Computed values

Task: estimate the r²SCAN+rVV10 result for K₃Y₂ScS₆ (C2/m) (at 600 K).
Answer: lattice thermal conductivity (a) 2.5 W/(m K), lattice thermal conductivity (b) 2.2 W/(m K) and lattice thermal conductivity (c) 1.5 W/(m K)

Q: What does r²SCAN with spin–orbit coupling give for FeSe₂ (Pa3̄) (remark: The undoped crystal's own electrons and holes change the coefficient by 10 μV/K or more up to 10¹⁸ per cm³ at 300 K, up to 10²⁰ at 600 K and up to 10²¹ at 900 K, and the second set's often at heavier doping and lower temperature too. Those values, of which some even have their sign reversed, hang on the gap, and on giving electrons and holes the same relaxation time. r2SCAN usually makes a gap too narrow. HSE06 gives these bands a gap of 1.55 eV; The holes are so heavy that they may hop rather than move in bands, which the calculation assumes)?
A: The undoped conductivity over relaxation time (300 K) is 0.0013 ×10¹⁸ per Ω m s, the undoped conductivity over relaxation time (600 K) is 0.28 ×10¹⁸ per Ω m s and the undoped conductivity over relaxation time (900 K) is 1.7 ×10¹⁸ per Ω m s.

Q: What does DFT-r2SCAN give for MnGa (R-3m) (remark: without LO-TO splitting)?
A: The highest zone-center phonon is 273 cm-1.

Task: estimate the r²SCAN+rVV10 result for K₂AuSb (Cmcm).
Answer: mean on site force constant (K) 26 N/m, mean on site force constant (Au) 73 N/m and mean on site force constant (Sb) 100 N/m